TaMoRu2Co2 (space group Imm2) by r2SCAN meta-GGA (remark: doubtful: it includes the strain energy of another functional's geometry) → formation energy 0.04 eV per atom
SnGeSTe (space group R3m) by r2SCAN meta-GGA (remark: without LO-TO splitting) → highest zone-center phonon frequency 213 cm⁻¹